Calculated properties

compound, symmetry, theory, remark, net spin moment [μ_B/atom]
Be13C5N2, P4/mmm, r2SCAN, -, 0.0
Cr6Co3NiSi2C2, Pmm2, r2SCAN, -, 0.3
CuBS2, P-1, r2SCAN, -, 0.0
SrW2O6, Pnma, r2SCAN, -, 0.0
VPdCuP2, Pnma, r2SCAN+rVV10, the magnetic order is undecided, 0.1
TiMnAuP, Pmm2, r2SCAN+rVV10, -, 0.0
Al2GeSiTe6, P31m, r2SCAN+rVV10, -, 0.0
CrFe3NiAl5, P4mm, r2SCAN, the magnetic order is undecided, 0.1
Y2Mn3S3Cl6, R-3c, r2SCAN, the magnetic order is undecided, 0.0
BaGa2MoS6, C2/c, r2SCAN, -, 0.0
CoHfS3, P3m1, r2SCAN+rVV10, the magnetic order is undecided, 0.0
Ni3TiTe5, P63/mmc, r2SCAN+rVV10, -, 0.0
BaCuFeO3, I4/mmm, r2SCAN+U, -, 0.0
SrO, Pa-3, r2SCAN, -, 0.0
TiH, Fm-3m, r2SCAN, -, 0.0
MnFeTe2, Pmma, r2SCAN+rVV10, -, 0.0
SrRu3Sb3, P63/m, r2SCAN, -, 0.0
Lu3Fe2AlSi2, Cmcm, r2SCAN, the magnetic order is undecided, 0.0
Ta4Si3, P-31m, r2SCAN, -, 0.0
Mn2Ni3Si3, P21/m, r2SCAN, the magnetic order is undecided, 0.4
Mn2WO5, C2/c, r2SCAN+U, the magnetic order is undecided, 0.0
RhZrSbSe5, Pnma, r2SCAN+rVV10, -, 0.0
MoS3, Cm, r2SCAN+rVV10, -, 0.0
TiRuO4, I41md, r2SCANh, -, 0.0